[DFT-r2SCAN] BaBeB4O8 (space group P63mc, No. 186): E_f = -2.74 eV atom⁻¹
[DFT-r2SCAN] K2TlBi2F10 (space group P4/m): E_f = -2.61 eV atom⁻¹
[DFT-r2SCAN] In2O (space group Ibam, No. 72): E_f = -0.91 eV atom⁻¹
[r2SCAN+rVV10] Nb3Rh2As2 (space group P-3, No. 147): E_f = -0.57 eV atom⁻¹
[r2SCAN+rVV10] FeScGeSe5 (space group Cm, No. 8): E_f = -0.79 eV atom⁻¹
[r2SCAN+U] Cu4Si3O10 (space group I41/amd, No. 141): E_f = -1.98 eV atom⁻¹
[r2SCAN+rVV10] Pb3O2 (space group R-3m, No. 166): E_f = -0.74 eV atom⁻¹
[r2SCAN+rVV10] CuHfSnO5 (space group P1): E_f = -2.34 eV atom⁻¹
[DFT-r2SCAN] W3SiN6 (space group P31m, No. 157): E_f = -0.72 eV atom⁻¹
[r2SCAN+U] MnV4O5 (space group Cmc21, No. 36): E_f = -2.08 eV atom⁻¹
[r2SCAN+U] KMn4F12 (space group R-3): E_f = -2.88 eV atom⁻¹
[r2SCAN+rVV10] HgGaTe2Cl (space group Cm, No. 8): E_f = -0.54 eV atom⁻¹
[DFT-r2SCAN] hcp Re (space group P63/mmc, No. 194): E_f = 0.00 eV atom⁻¹
[r2SCAN+U] Mn2AlO2F3 (space group P-1, No. 2): E_f = -2.91 eV atom⁻¹
[DFT-r2SCAN] SrZnSn5 (space group Cc, No. 9): E_f = -0.18 eV atom⁻¹
[DFT-r2SCAN] LaYMgO4 (space group P-3m1, No. 164): E_f = -3.44 eV atom⁻¹
[DFT-r2SCAN] La3Ag3Al2 (space group Cm, No. 8): E_f = -0.39 eV atom⁻¹
[DFT-r2SCAN] Mn2Fe3Ge (space group P63/mmc, No. 194): E_f = -0.02 eV atom⁻¹
[DFT-r2SCAN] ScNi4Si2 (space group P42/mnm, No. 136): E_f = -0.66 eV atom⁻¹
[r2SCAN+U] Ni2Sn3O8 (space group R-3m, No. 166): E_f = -1.54 eV atom⁻¹
[DFT-r2SCAN] AlGe4 (space group R-3m, No. 166): E_f = 0.24 eV atom⁻¹
[r2SCAN+rVV10] AuRuF7 (space group P21/m, No. 11): E_f = -1.63 eV atom⁻¹
[r2SCAN+rVV10] BaAuP (space group P63/mmc): E_f = -1.04 eV atom⁻¹
[DFT-r2SCAN] Sr2GaRuO6 (space group I4/m): E_f = -2.29 eV atom⁻¹